Computed values

formula & space group & system & method & remark & result & experiment \\
\hline
orthorhombic TiB & Cmcm, orthorhombic & (100) surface plane, 9.8 Å film & HSEsol & - & E_vac − EF 3.86 eV & - \\
monoclinic ordered Ga0.8Al0.2As & Cm, monoclinic & - & r²SCAN & - & calculated largest eigenvalue gap in the neighborhood of the Fermi level 1.226 eV; calculated E_LUMO − E_HOMO 1.226 eV & Ga0.8Al0.2As (alloy, F-43m): band gap = 1.76 eV (film, low temperature, -400 mV bias, photocurrent onset) \\
trigonal Pb2CdSeTe2 & P3m1, trigonal & neutral tellurium monovacancy (next to 3 Cd and 3 Pb), 24-atom cell, from the pure elements & GGA-PBEsol & - & ΔEf 1.76 eV & - \\
GaAlTeSe & P3m1 & neutral Te-on-Se antisite (site 1 of 4), 48-atom cell & WC & - & calculated largest eigenvalue gap in the neighborhood of the Fermi level 0.665 eV; calculated E_LUMO − E_HOMO 0.665 eV & - \\
tetragonal Na5LaW4O16 & I4_1/a, tetragonal & cadmium substituting for sodium (6-fold site), 1 in 10 & BEEF-vdW & - & total magnetic moment per cell 0.998 Bohr magnetons; largest single-site spin moment (m_max) 0.300 Bohr magnetons & - \\
tetragonal Mg3BN3 & P4/mmm, tetragonal & - & HSE & - & calculated energy band gap 1.35 eV & - \\
P2WO8 & C2/m & As substituting for P (site 2 of 2), 1 in 8 & r²SCAN & doubtful: it includes the strain energy of another functional's geometry & substitutional energy 4.13 eV & - \\
hexagonal ScPtZn & P-62m, hexagonal & - & HSE & - & calculated energy band gap 0.00 eV & - \\
rhombohedral Na2TiTeO6 & R-3, rhombohedral & (11-20) surface plane, 10.8 Å film & N12 & - & EA 4.48 eV & - \\
monoclinic La8SbPTe6 & C2/m, monoclinic & - & HSE & - & electronic density of states near the Fermi level (within about 0.4 eV) 0.426 states/eV per atom & - \\
orthorhombic Pd3Cu2Au3 & Amm2, orthorhombic & - & GGA-PBEsol & - & heat of formation -0.09 eV per atom & - \\
tetragonal ScHf4N4 & I4/m, tetragonal & (001) surface plane, 6.7 Å film & BLYP & - & E_vac − EF 1.76 eV & - \\